Simulation summary

Within DFT-PBE, Tl2AlF5 (Cmcm) is found to have a density of 5.69 g/cm³, an energy above competing phases of -14 meV/atom and a cohesive energy of 4.34 eV/atom.
Zr2ZnGa7 (Imm2) (spin-paired calculation) was studied in DFT-PBE, where its bulk modulus equals 84 GPa.
Within r2SCAN+rVV10, MnSeI (C2/m) is found to have an energy of formation of -0.65 eV per atom.
Within DFT (r2SCAN), Tl3Mn3O3(BO3)2 (P321) is found to have a density of 6.76 g/cm³, an energy above competing phases of 90 meV/atom and a cohesive energy of 4.99 eV/atom.